formula  symmetry  functional  result
monoclinic RuNiP6  C2/m, #12  r²SCAN  number of electrons in occupied 3d states per Ni atom 8.7; barycentre of the filled part of the Ni 3d band referenced to the Fermi energy -3.44 eV; number of electrons in occupied 4d states per Ru atom 7.4; barycentre of the filled part of the Ru 4d band referenced to the Fermi energy -2.94 eV; number of electrons in occupied 3p states per P atom 3.4; barycentre of the filled part of the P 3p band referenced to the Fermi energy -4.49 eV
Nb3SiS6  P6322  r²SCAN  number of electrons in occupied 4d states per Nb atom 4.2; barycentre of the filled part of the Nb 4d band referenced to the Fermi energy -3.03 eV; number of electrons in occupied 3p states per Si atom 2.0; number of electrons in occupied 3p states per S atom 4.4; barycentre of the filled part of the S 3p band referenced to the Fermi energy -4.04 eV
rhombohedral PdKSb2  R3m, #160  r2SCAN+rVV10  number of electrons in occupied 5p states per Sb atom 3.5; barycentre of the filled part of the Sb 5p band referenced to the Fermi energy -2.88 eV
orthorhombic AlBa4SbO8  Cmmm, #65  r²SCAN  number of electrons in occupied 5p states per Sb atom 1.1; barycentre of the filled part of the Sb 5p band referenced to the valence band edge Ev -4.83 eV; number of electrons in occupied 2p states per O atom 5.3; barycentre of the filled part of the O 2p band referenced to the valence band edge Ev -1.92 eV